ωB97X-D3(BJ) run on gaseous Bi(NMe2)3⁻, doublet, anion of: tris(dimethylamido)bismuth finished: Bi partial atomic charge (Hirshfeld) = 0.31 e, Hirshfeld charge of the most electron-rich dimethylamido ligand = -0.49 e, highest Hirshfeld charge on an NMe2 ligand = -0.35 e, spin population (Hirshfeld) of the bismuth atom = 0.67, lowest spin population (Hirshfeld) on an individual dimethylamide ligand = 0.07, maximum Hirshfeld spin population on a single dimethylamido ligand = 0.16
PBEsol run on wurtzite AlN with Mg on 16.7% of the cation sites and Sn on 16.7% of the cation sites, stress-free, one quasi-random Al32Mg8Sn8N48 cell finished: c-axis longitudinal acoustic velocity with piezoelectric stiffening = 8.82 km/s